hybrid DFT (HSE06) run on interstitial O near the interface of amorphous SiO2 on amorphous InGaZnO4 (model 2), 1.1 Å into the amorphous SiO2 from interface 2, bonded to 1 In + 1 O at charge +1, bonded to 3 In at charge -2 (remark: one site in one model; the glass itself may hold the carrier; includes a wider rearrangement of the stack; the defect moves or rebonds away from this site; this method missed its lab check) finished: trap energy E_T − E_V for the 0/-2 transition, with respect to the a-InGaZnO4 valence band = 1.67 eV, (0/-2) charge transition level below the CBM of amorphous InGaZnO4 = 0.96 eV, trap energy E_T − E_V for the 0/-2 transition, with respect to the a-SiO2 valence band = 2.40 eV, (0/-2) charge transition level below the CBM of amorphous SiO2 = 5.07 eV